Computed values

Task: estimate the r2SCAN+rVV10 result for an isolated W adatom on Ta(110) whose top layer contains Mo at a fraction of 1/4 (remark: the added element's arrangement is assumed).
Answer: distance to the nearest Mo atom (at its lowest site) 2.36 Å, height above the clean surface's outermost atom (at its lowest site) 1.63 Å, Bader charge (at its lowest site) -0.54 e and magnitude of its Hirshfeld spin moment (at its lowest site) 0.00 μB